The metal atom (of those within 4 Å) whose 1s level changes most at interstitial H (charge +1) in low-density amorphous InGaZnO4 (4.75 g/cm³) was studied in HSE06 ΔSCF on r²SCAN geometries (remark: not checked against measurements; a learned potential made the glass; some sites aren't minima in HSE06; some sites include a lasting rearrangement of the glass), where its Zn 2p ΔBE spread (1σ over the 12 selected sites that are Zn) equals 0.33 eV.
Within r²SCAN ΔSCF, a metal with a share of the trapped electrons at interstitial H (charge -1; with two electrons trapped on metals) in non-crystalline In-Zn oxide of metal composition In:Zn = 1:1 (remark: not checked against measurements; a learned potential made the glass; most sites may ionize in a larger cell; most sites include a lasting rearrangement of the glass; most sites are probably less stable than at charge +1) is found to have a Zn 2p ΔBE spread (1σ over the 13 selected sites that are Zn) of 0.22 eV.
The nearest metal to an H on metal at an O vacancy holding one H (charge -1; with two electrons trapped on metals) in amorphous indium gallium zinc oxide with an atomic ratio of In:Ga:Zn = 1:3:2 was studied in LAK ΔSCF on r²SCAN geometries (remark: not checked against measurements; a learned potential made the glass; some sites may ionize in a larger cell; some sites aren't minima in HSE06; some sites include a lasting rearrangement of the glass; most sites are probably less stable than at charge +1), where its Zn 2p ΔBE spread (1σ over the 9 selected sites that are Zn) equals 0.26 eV.